Simulation summary

Sb2Se3 [No. 62], +1% biaxial strain in the (100) plane; PBE0@PBE; calculated band gap: 1.9 eV; vs experimental value: unstrained Sb2Se3 (orthorhombic, Pnma): band gap = 1.2 eV (0 K, approximate)
MgSiN2 [R3m]; PBE; density: 3.015 g/cm³; mean distance to the nearest neighbour: 1.794 Å; lattice constant a: 3.098 Å; lattice constant c: 15.98 Å; mean distance from the Mg site to its 4 nearest neighbours: 2.019 Å; vs experimental value: MgSiN2 (Pna21): density = 3.12 g/cm³ (X-ray density, X-ray powder diffraction)
C11b CuZr2; r2SCAN; density of states within about 0.2 eV of the Fermi level: 0.542 states/eV per atom; mean Fermi velocity: 4.146 10⁵ m/s
moncheite (PtTe2), +1% uniaxial strain along [0001]; r²SCAN+rVV10; density of states within about 0.2 eV of the Fermi level: 0.391 states/eV per atom; mean Fermi velocity: 5.439 10⁵ m/s; energy relative to the unstrained cell: 0.197 meV/atom; uniaxial stress, positive in tension: 0.285 GPa